crystal	space group	case	method	remark	result	experiment
Au2CuSn3	Cm	-	r2SCAN	-	energy of formation -0.09 eV per atom	-
tetragonal Ba2 O6 Ti1 Zr1	P4/mmm	+2% uniaxial deformation along [001]	PET-MAD-S 1.6+D3(BJ) (machine-learned potential)	-	energy relative to the unstrained cell 4.382 meV/atom; uniaxial stress, positive in tension 4.974 GPa	-
Br1 Cd1 Fe1 P1	-	2D sheet	LDA	not the ground state	net moment 0.77 μB per atom	-
orthorhombic O3 W1	Cmcm	-	r2SCAN+D3(BJ)	doubtful	theoretical smallest direct gap 2.110 eV	O3 W1 (P21/c): smallest direct gap 3.5 eV (direct optical gap, photoelectrochemical)
orthorhombic Br1 Cs1 F2 In1	Imm2	-	PBE	-	energy of formation -2.07 eV per atom	-
Sn2GeSi5	Cmm2	-	GFN1-xTB (tight binding)	-	lowest optical phonon at the zone centre (negative if imaginary) 50.66 cm⁻¹	-
LaTiSi2	Pmn21	-	LDA	-	volume 18.7 Å³ per atom	-
rhombohedral Mo6 S8 Sb1	R-3	under biaxial strain of +1.5% in the (0001) plane	GFN1-xTB (tight binding)	-	density of states within about 0.4 eV of the Fermi level 0.563 states/eV per atom; energy relative to the unstrained cell 4.468 meV/atom; mean in-plane stress, positive in tension 2.213 GPa	-
hexagonal N3 Ta2 V1	P-6	-	MACE-MPA-0 (machine-learned potential)	-	shear modulus (Hill average) 68.07 GPa; Young's modulus (Hill average) 186.8 GPa; elastic constant C11 329.5 GPa; elastic constant C12 247.9 GPa; elastic constant C13 149.9 GPa; elastic constant C33 437.2 GPa	-
tetragonal Hf3 O8 Zr1	P-4m2	(100) plane strained biaxially by +1.5%, remaining dimensions unchanged	PBEsol	doubtful	hole mass (harmonic mean over directions) 1.211 m_e	-
monoclinic Ag1 Cu1 Zr4	C2/m	-	PET-OMAD-S (machine-learned potential)	-	energy of formation -0.11 eV per atom	-
WSeTe	P63mc	-0.75% biaxial strain in the (0001) plane	PBE+D3(BJ)	-	lowest optical phonon at the zone centre (negative if imaginary) 27.95 cm⁻¹; mean electronic relative permittivity 15.14	-